First-principles data

Crystal & Space group & System & Functional & Integrated spin density summed over all Nb sites [electrons] & Integrated spin density summed over all O sites [electrons] & Integrated spin density summed over all Zr sites [electrons] \\
\hline
monoclinic zirconium(IV) oxide & P2_1/c, #14 & missing oxygen atom neighboring a niobium atom occupying a zirconium lattice site (v_O–Nb_Zr), q = -2, S = 1/2, 4-fold coordinated O site with a mean Zr–O distance of 2.21 Å, approximate C1 symmetry & PBEsol on HSE06 geometries & 0.63 & 0.24 & 0.14 \\